Calculated properties

zinc blende GeSi, Re at the Si position (Re(Si)) by HSE06 hybrid DFT (remark: unreliable, as a larger cell changes the relaxation energy greatly) → average phonon energy ⟨ħω⟩ for electron trapping at a defect of charge 0 32 meV